Computed values

| Compound | Symmetry | Case | Method | Remark | Result |
|---|---|---|---|---|---|
| amorphous SiO2 with 1.4 free OH per nm² | - | recoil ejection of OH from the surface, kick along the outward normal to the group OH as a whole, which has 1 O-Si bond to the surface and whose O lies 0.11 Å below the highest atom, 1.45 nm² cell at 0 K | PBEsol on r2SCAN geometries | not checked against measurements; a learned potential made the glass | unrelaxed binding energy of OH (cost of removal as a neutral unit, all atoms fixed) 6.15 eV |
| gas-phase reaction AlClF2 → AlClF + F | - | - | r2SCAN+rVV10//PBE0-D3(BJ) | not checked against measurements | ΔH<sub>r</sub>(T = 298 K) 634.0 kJ mol⁻¹ |
| formation of Mo(NH)I* and I* from Mo(NH)I<sub>2</sub>* on the Mo/N-terminated β-Mo<sub>2</sub>N(001) slab | - | - | rev-vdW-DF2 | this method missed its lab check; the program warned about an electronic state | forward activation barrier from the adsorbed reactant 0.04 eV |
| regular Al-O bond near the a-Al<sub>2</sub>O<sub>3</sub>/a-In<sub>3</sub>GaZn<sub>2</sub>O<sub>8</sub> interface | - | 0.0 Å into the amorphous Al2O3 from interface 1, total charge 0, reaction: among the atoms of Al-O + HF, a step that breaks Zn-O, Zn-O, O-H, O-Al and Al-O and forms Ga-O, Zn-O, Zn-O, Zn-O, O-H and Al-O | RPBE | one path at one site in one model; may include a change elsewhere in the stack; not checked against measurements | initial-state energy relative to the isolated neutral site and gas-phase HF 0.41 eV; final-state energy relative to the isolated neutral site and gas-phase HF 0.26 eV |
| initially clean Si(100)-p(2×2) buckled-dimer surface with F at a coverage of 13.5 × 10¹⁴ cm⁻² | - | one impact of a neutral 25 eV Ar atom, incident along the normal, on a line that passes 1.99 Å from F 0.9 Å above the top and 1.23 Å from F 0.2 Å below the top, slab at 0 K | r2SCAN molecular dynamics | one trajectory, not a mean | kinetic energy of the remaining atoms at the end of the simulation (336 fs) 6.36 eV; potential-energy increase ΔE<sub>p</sub> in the final frame, at 336 fs 11.43 eV; energy dissipated by the damping representing the surrounding solid by the end of the 336 fs run 4.86 eV |
| the reaction cyclo[C(CH2CH3)(SiH)CHCHCHCH]* → (EtCp)* + SiH* on Ni/Si-terminated NiSi(010) (axes b < a < c) | - | - | rev-vdW-DF2 | - | C-Si bond length in the transition state (breaking bond) 2.74 Å; magnitude of the TS imaginary frequency with the slab atoms held fixed 161 cm⁻¹; Bader charge on the adsorbate in the transition state (net) -1.11 e; ZPE correction to E<sub>a</sub>,fwd -0.07 eV |
| adsorbed CH<sub>3</sub>CHCH on the Si-terminated (011) surface of MnP-type RhSi (axis convention b < a < c) | - | - | optB88-vdW//rev-vdW-DF2 | the same calculation in rev-vdW-DF2 missed its lab check | E<sub>f</sub> (vs. CH<sub>4</sub>(g), H<sub>2</sub>(g)) 2.28 eV |
| free-standing (110) slab of tetragonal (P42/nmc) HfO<sub>2</sub> with 6 cation layers | - | indexed on a 3.6 × 3.6 × 5.2 Å cell, with 4 H2O taken up on each face per 26 Å² cell | r2SCAN+rVV10 | not checked against measurements | mean metal–ligand bond distance ⟨d⟩ in metal layer 1 numbered from the surface and averaged over the two faces 2.186 Å; mean metal–ligand bond distance ⟨d⟩ in metal layer 2 numbered from the surface and averaged over the two faces 2.122 Å; mean metal–ligand bond distance ⟨d⟩ in metal layer 3 numbered from the surface and averaged over the two faces 2.148 Å |
| CO<sub>2</sub> dissociation to CO + O on Ru(0001) with 5.9 preadsorbed CO per nm² | - | 1.02 nm² cell | r2SCAN+rVV10//rev-vdW-DF2 | the same calculation in rev-vdW-DF2 missed its lab check on clean surfaces' barriers; any barrier to entering the layer is left out | E<sub>a</sub>,app (from the gas-phase reactant) -0.20 eV |
| ZrO<sub>2</sub> in the antipolar Pbca structure with a cation-site Ce doping level of 6.25% | - | clamped to the polar phase's (111) plane at 0% biaxial strain, in its own lowest orientation, one quasi-random Zr30Ce2O64 cell | r2SCAN | not checked against measurements | smallest pseudocubic lattice constant 5.086 Å; intermediate pseudocubic lattice parameter 5.123 Å; largest of the three pseudocubic cell lengths 5.291 Å |
| Si-O bond-breaking step in wet etching of low-k OSG (modeled by the Si(CH<sub>3</sub>)(OH)<sub>2</sub>-OSiH<sub>3</sub> cluster) by H<sub>3</sub>PO<sub>4</sub> plus H<sub>3</sub>O⁺ in water | - | 3 further explicit waters, etchant at 1 mol/L, its parts already together, an alternative to the lowest path found, direct path with no adduct | PBE0-D3(BJ)/SMD//B3LYP-D4 | this method missed its lab check | Gibbs free energy barrier at 25 °C (largest rise from the reactants or any preceding minimum) 69.0 kJ mol⁻¹ |
| W | Im-3m | Rh on W's site | PBEsol | a doubtful electronic state; this method missed its lab check | one third of the trace of the isotropic elastic dipole tensor, Tr(P)/3 (positive if the defect expands the lattice) -3.2 eV |
| initially bare CoSi2(111), ending in a Si-Co-Si trilayer, after adsorbing 24.6 H per nm² | - | 1.10 nm² cell | r2SCAN+rVV10 | a rebuilt layer, which a real surface needn't reach | mean QTAIM (Bader) atomic charge in the starting surface, surface Si subsequently bonded to 1 added H 0.47 e; average Bader charge on surface Si atoms with 1 added H, after surface modification 1.24 e; mean Si–Co back-bond length before modification, for back bonds that stay intact, surface Si bonded to 1 of the added H 2.283 Å; d<sub>bb</sub>(Si–Co), mean over intact back bonds, after modification, surface Si bonded to 1 added H 2.291 Å |
| gas-phase ion-pair formation e⁻ + OtBu → Me2CO⁺ + CH3⁻ + e⁻ | - | parent molecule: tert-butoxyl radical | B2GP-PLYP-D3(BJ)//ωB97X-D3(BJ) | not checked against measurements | 0 K thermochemical threshold energy 9.66 eV |
| aqueous conversion of C3H6NO2S⁻ (singlet, protonated at thiol S) to C3H6NO2S⁻ (singlet, protonated at amine N) | - | ligand, in any protonation state: L-cysteinate | LC-ωPBE-D3(BJ)/SMD//B3LYP-D4 with no outer waters | not checked against measurements | ΔG° at 25 °C 26.1 kJ mol⁻¹ |
| Rh | No. 225 | free-standing 0.66 nm thick (111) film, 3 atomic layers, with 8 Cl atoms/nm² adsorbed in an ordered layer on the top face, 300 K, current along [1-21] | r2SCAN | not checked against measurements; the adsorbed atoms are so close that they probably repel and overlap | ballistic conductance per unit width at E − E<sub>F</sub> = -0.2 eV 14.6 G₀/nm; ballistic conductance per unit width at E − E<sub>F</sub> = -0.1 eV 14.5 G₀/nm; ballistic conductance per unit width at E − E<sub>F</sub> = +0.1 eV 12.7 G₀/nm; ballistic conductance per unit width at E − E<sub>F</sub> = +0.2 eV 12.9 G₀/nm |